First-principles data

formula & system & method & remark & adsorption energy (negative if bound) [eV] \\
\hline
Ga(NMe2)3 adsorbed on hydroxylated α-Al2O3(0001), with 15.3 bridging OH per nm² & molecularly adsorbed at 0.73 per nm² & rev-vdW-DF2//r2SCAN+rVV10 & not checked against measurements; counts from the monomer, though the vapour can be largely dimers & -1.42 \\